First-principles data

Q: What does GGA-PBEsol give for InAg2Ce Heusler compound?
A: The lowest ω_opt(Γ) (< 0 if imaginary) is 91.55 cm-1.

Task: estimate the optB88-vdW result for CoYP2 in I-4m2, no. 119.
Answer: lowest ω_opt(Γ) (< 0 if imaginary) 152.9 cm-1

Task: estimate the GGA-PBEsol result for Te in P3121, no. 152 (-0.5% uniaxial strain along [0001]) (remark: doubtful: it relaxed to a cell whose proportions differ from the given one's by over 8%).
Answer: lowest ω_opt(Γ) (< 0 if imaginary) 81.95 cm-1

Task: estimate the HISS result for Pd2In3 in P-3m1 (+2% uniaxial strain along [11-20]).
Answer: lowest ω_opt(Γ) (< 0 if imaginary) 87.47 cm-1